{"compound": "trigonal InGaAs2", "space_group": "P3m1, #156", "system": "Si(As) center (next to 1 Ga and 3 In), substitution level 1/18", "method": "PBEsol", "energy of substitution [eV]": 1.35}
{"compound": "cubic perovskite potassium trifluorozincate", "space_group": "Pm-3m, #221", "system": "Cu(Zn) center, substitution level 1/8", "method": "vdW-DF-cx", "remark": "doubtful: it includes the strain energy of another functional's geometry", "energy of substitution [eV]": 3.05}
{"compound": "Ga4Sb3Bi", "space_group": "P-4m2", "system": "Zn substituting for Ga (next to 2 Bi and 2 Sb), 1 in 16", "method": "PET-OMat-S (machine-learned potential)", "energy of substitution [eV]": 0.15}
{"compound": "tetragonal FePtNi6", "space_group": "P4/mmm, #123", "system": "Ir(Pt) center, substitution level 1/4", "method": "PBE", "energy of substitution [eV]": 0.45}
{"compound": "C15 ZrV2", "space_group": "Fd-3m, #227", "system": "Nb(Zr) center, substitution level 1/8", "method": "PET-OMat-S (machine-learned potential)", "energy of substitution [eV]": -0.19}
{"compound": "monoclinic Mg3Zn5O8", "space_group": "Pm, #6", "system": "Cu(Mg) center (site 2 of 3), substitution level 1/6", "method": "PET-OMat-S (machine-learned potential)", "energy of substitution [eV]": 4.92}
{"compound": "trigonal SiGe11", "space_group": "P3m1, #156", "system": "Tl(Si) center, substitution level 1/4", "method": "SevenNet-l3i5 (machine-learned potential)", "energy of substitution [eV]": 0.68}
{"compound": "orthorhombic ruthenium diboride", "space_group": "Pmmn, #59", "system": "Co(Ru) center, substitution level 1/8", "method": "LDA", "remark": "doubtful: it includes the strain energy of another functional's geometry", "energy of substitution [eV]": 0.62}
{"compound": "tetragonal HfZrGe2O8", "space_group": "I-4, #82", "system": "Bi(Ge) center (site 2 of 2), substitution level 1/4", "method": "PBEsol", "energy of substitution [eV]": 3.70}
{"compound": "hexagonal SrAlSi", "space_group": "P-6m2, #187", "system": "Cd(Al) center, substitution level 1/8", "method": "LDA", "remark": "doubtful: it includes the strain energy of another functional's geometry", "energy of substitution [eV]": 0.12}
{"compound": "trigonal ScAl2Ga3As6", "space_group": "P31m, #157", "system": "Mg(Al) center, substitution level 1/6", "method": "PBEsol", "remark": "doubtful", "energy of substitution [eV]": 0.89}
{"compound": "triclinic W6Re", "space_group": "P-1, #2", "system": "Mo(Re) center, substitution level 1/4", "method": "AM05", "remark": "doubtful: it includes the strain energy of another functional's geometry", "energy of substitution [eV]": -0.28}